amorphous In-Zn oxide (In:Zn = 5:1), O atom (bonded to 3 In; 2.70 Å from the defect) at an O vacancy (charge 0; the missing O was bonded to 3 In; nearest metals In at 1.9 Å, In at 2.5 Å, In at 2.5 Å, In at 3.1 Å and In at 3.3 Å) by LAK on r²SCAN geometries (remark: such values missed their lab check; a learned potential made the glass; it may ionize in a larger cell) -> ¹⁷O quadrupole coupling constant (C_Q) 3.58 MHz
rutile SnO₂(110), hydroxylated with 4.7 terminal OH/nm² and 4.7 bridging OH/nm², reaction O-H* + InEt3 → O-InEt2* + C2H6 (first ligand exchange), 1.29 nm² supercell by transition-state theory on rev-vdW-DF2//r²SCAN+rVV10 (remark: r2SCAN+rVV10 missed its lab check on barriers; a lower path may exist; other bonds change too; sensitive to the slab's thickness) -> log10 k_ads→TS (k in s⁻¹) at 100 °C 11.7, log10 k_ads→TS (k in s⁻¹) at 200 °C 11.9, log10 k_ads→TS (k in s⁻¹) at 300 °C 12.1, log10 k_ads→TS (k in s⁻¹) at 400 °C 12.2
CH₂CO(a) → CH₂(a) + CO(a) on the tungsten (110) surface by optB88-vdW//rev-vdW-DF2 (remark: the same calculation in rev-vdW-DF2 missed its lab check) -> activation barrier relative to the adsorbed reactant 0.80 eV, transition-state energy referenced to the vapour-phase reactant -2.12 eV
8-cation-layer α-Al₂O₃(011̄2) slab (corundum, R3̄c) in vacuum, hkl in the 4.8 × 4.8 × 13.0 Å cell setting, O → 2 F substitution at a coverage of 1 per 24 Å² on each surface by r²SCAN+rVV10 (remark: not checked against measurements) -> effective coordination number in cation layer 1 from the surface, averaged over both faces 4.7, effective coordination number in cation layer 2 from the surface, averaged over both faces 5.8, effective coordination number in cation layer 3 from the surface, averaged over both faces 5.8, effective coordination number in cation layer 4 from the surface, averaged over both faces 5.8
Be-substituted wurtzite ZnO (8.33% cation-site substitution), zero external stress, single Zn₄₄Be₄O₄₈ SQS cell, concerted ferroelectric switching via layered hexagonal geometry by r²SCAN+rVV10 (remark: this method missed its lab check; real films switch at far lower fields) -> intrinsic coercive field from the maximum slope of the switching path, forward 21.3 MV/cm, intrinsic coercive field from the maximum slope of the switching path, backward 21.3 MV/cm
atomic Cl adsorbed on Si/Ti-terminated C54-TiSi2(131) (axes a < b < c) by rev-vdW-DF2 -> ΔE_ZPE upon adsorption 0.03 eV, net charge of the adsorbed species by Bader analysis -0.59 e, Δφ on adsorption at 1.11 nm² per adsorbate 0.54 eV, maximum harmonic vibrational wavenumber of the adsorbate 306 cm-1
gaseous W(PF3)2, name: bis(trifluorophosphine)tungsten by ωB97M-V//ωB97X-D3(BJ) (remark: not checked against measurements; a ground state's spin is unsure) -> adiabatic ionization potential 7.01 eV
an extra Ga atom in hydrogenated amorphous silicon, with 10% H, charge +1, mean over cells by HSE06 on r²SCAN geometries (remark: not checked against measurements; a learned potential made the glass; a saddle is unconfirmed; an electronic state is unsure; may be too low, as a lower state was found) -> barrier to diffuse 10 Å from its lowest-energy site 2.35 eV
Si₀.₅Ge₀.₅(100)-(2×1) surface, each dimer atom capped by one H, etch step (*Si)GeF3 + HF(g) → *SiH + GeF4(g) (HF breaking the last Ge-Si back bond; once the site has reacted with 2 HF), Ge site, starting bonds (Å): F 1.72, F 1.74, F 1.74, Si 2.39, cell 1.22 nm² by r²SCAN+rVV10 (remark: not checked against measurements; one random arrangement of the alloy) -> E_ads before reaction (negative = bound) -0.42 eV, energy of reaction between the separated reactants and the separated products 0.25 eV, final-state energy before desorption, relative to the separated reactants -0.10 eV, desorption energy of the product molecule 0.35 eV
gas-phase dissociative ionization e⁻ + acac → CH3CCHC(O)CH3⁺ + O + 2 e⁻, parent molecule: the neutral radical of the acetylacetonato ligand by PBE0-D3(BJ)//ωB97X-D3(BJ) (remark: not checked against measurements) -> E_th (thermochemical, 0 K) 12.93 eV
the reaction Si2H6* → 2 SiH3* on Si-terminated tetragonal MoSi2(112) precovered with 12.1 O per nm², 1.24 nm² cell by harmonic transition-state theory on optB88-vdW//rev-vdW-DF2 (remark: the same calculation in rev-vdW-DF2 missed its lab check on clean surfaces' barriers; the surface itself rearranges; the layer has a lower arrangement that the search missed; the layer rearranges into a lower form than its reference; may include a further rebuilding of the surface; only an estimate, as no saddle converged) -> lg(k_fwd/s⁻¹) at 200 °C -11.4, lg(k_fwd/s⁻¹) at 300 °C -7.4, lg(k_fwd/s⁻¹) at 400 °C -4.5, log10 k_b (s⁻¹ per site, unit coverages) at 300 °C -0.2
the reaction Rh(acac)* + O* → Rh* + CH3C(O)2CHC(CH3)O* on Rh(211), acac: acetylacetonate by harmonic transition-state theory on optB88-vdW//rev-vdW-DF2 (remark: the same calculation in rev-vdW-DF2 missed its lab check on barriers) -> log10(k_f/s⁻¹) at 200 °C, per site at unit coverages -4.1, log10(k_f/s⁻¹) at 300 °C, per site at unit coverages -1.1, log10(k_f/s⁻¹) at 400 °C, per site at unit coverages 0.9, log10 k_b (s⁻¹ per site, unit coverages) at 300 °C 8.4
monoclinic Ga₂O₃, Ga-site vacancy (V_Ga), charge +1, spin 1, on the Ga site with 4 O at a mean 1.84 Å, about C1 symmetry, nucleus: O with 1 O at 1.31 Å and 1 Ga at 1.99 Å, 5.6 Å from the atom with the most spin by hybrid DFT (HSE06) (remark: a lower, rearranged state exists; the state is in doubt) -> site-projected net spin of p character (PAW sphere) 0.318 electrons
4H-SiC, Ru-for-C substitution (Ru_C), lattice site of multiplicity 2 and Wyckoff letter a, bonded to 4 Si, bond lengths averaging 1.89 Å by hybrid DFT (HSE06) (remark: less sure for a partly filled d or f shell; the host's gap may be too narrow) -> trap level E_t − E_v (+/2+) 0.55 eV, trap depth E_c − E_t (+/2+) 2.59 eV, trap level E_t − E_v (0/+) 0.95 eV, trap depth E_c − E_t (0/+) 2.19 eV
CuAl₂ (I4/mcm, #140), randomly located aluminum vacancy defects (V_Al), 9% of Al sites, equivalent to 6.2 per 100 total lattice sites, no thermal vibrations, isotropic average by LDA + Kubo-Greenwood on PBEsol geometries (remark: not checked against measurements) -> ρ_res 25.0 μΩ cm, residual resistivity per unit defect concentration 4.0 μΩ cm per % of sites
breaking of the Ga-N bond in a cluster model of GaN, Ga(OH)₂(H₂O)-NH₂, on reaction with H₃PO₄ in the aqueous phase, 3 added explicit waters, c(etchant) = 1 mol/L, via initial addition of the new group to the metal by r²SCAN-D4/SMD//B3LYP-D4 (remark: this method missed its lab check; the metal has fewer neighbors than in many solids, so may react far more easily than its film; the metal may hold too few waters; ωB97M-V's barriers on metals are below measured ones) -> ΔG‡ at 25 °C (maximum rise in G from the reactants or any prior minimum) 51.8 kJ/mol, base-10 logarithm of the per-bond Eyring rate in s⁻¹ at 25 °C and an etchant concentration of 1 mol L⁻¹ 3.7
gas-phase C₂H₃Cl fragmenting into C₂H₃ and atomic chlorine, parent molecule: chloroethylene by CCSD(T)//ωB97X-D3(BJ) (remark: not checked against measurements) -> bond cleavage energy at 0 K 3.98 eV
amorphous Si₃N₄ film surface with NH₂ and NH site densities of 4.3 and 4.3 nm⁻², respectively, tetrakis(dimethylamido)molybdenum adsorbed on a full inhibitor layer of acetic acid (bound by AcOH + NH2* → C2H3O2* + NH3; 4.3 per nm²), surface cell area 1.16 nm² by optB88-vdW//r²SCAN+rVV10 (remark: not checked against measurements; one patch of a glass that a learned potential made; the slab has a lower form) -> non-dissociative adsorption energy (negative if bound) -0.94 eV
CH2CH adsorbed on Si-terminated TiSi(210) (axes b < c < a) by rev-vdW-DF2 (remark: this method missed its lab check) -> formation energy with CH₄(g) and H₂(g) as reference states 1.67 eV
wurtzite Al0.75Sc0.25N with O on 6.25% of the anion sites and compensating vacancies on 2.08% of the cation sites, (0001) film at -3% biaxial strain, one quasi-random Al35Sc12N45O3 cell by r²SCAN+rVV10 -> average Born effective charge of Al perpendicular to the c axis 2.59 e, average Born effective charge of Al along the c axis 2.68 e, average Born effective charge of Sc perpendicular to the c axis 3.05 e, average Born effective charge of Sc along the c axis 3.19 e, average Born effective charge of N perpendicular to the c axis -2.69 e, average Born effective charge of N along the c axis -2.75 e
Lu-substituted wurtzite AlN (8.33% cation-site substitution), (0001) layer, 0% biaxial strain, one quasi-random Al₄₄Lu₄N₄₈ structure, lowest polarization-inversion path found with no constraint on the path, 48 formula units by HSE06 on r²SCAN+rVV10 geometries (remark: not checked against measurements) -> polarisation switching barrier 74.3 meV per formula unit
Si(110):H (1 H per top Si), etch step (*Si)(*SiH)2Si(OH) + H2O(g) → (*Si)(*SiH)Si(OH)2 + *SiH2 (H2O breaking the Si-Si chain bond), cell area 1.25 nm² by HSE06-D3(BJ)//r²SCAN+rVV10 (remark: not checked against measurements) -> adsorption energy E_ads before reaction (negative = exothermic) -0.34 eV, E_rxn (product minus isolated reactants) 0.36 eV, relative energy of the product at the best site found (separated reactants as zero) 0.23 eV
the aqueous equilibrium [WO2F(OH)2(H2O)]⁻ + HF ⇌ [WO2F2(OH)(H2O)]⁻ + H2O by ωB97M-V/SMD//B3LYP-D4 with 12 explicit outer waters plus a DLPNO-CCSD(T) correction found without them (remark: not checked against measurements, and ωB97M-V/SMD's mean absolute error on binding constants is 1.8 log units) -> log K at 25 °C 3.2
pristine Ru(0001), reaction [C5H14NSi]* + HfCp2Cl2 → Cl* + [C5H14NSi]Hf(C5H5)2Cl* (HfCp2Cl2 = dichlorobis(cyclopentadienyl)hafnium) at a full inhibitor layer of (dimethylamino)trimethylsilane (bound by SiMe3(NMe2) → SiC5H14N* + ½ H2; 1.9 per nm²), surface cell area 1.57 nm² by optB88-vdW//r²SCAN+rVV10 (remark: not checked against measurements) -> energy change of reaction from isolated reactants to adsorbed products -0.09 eV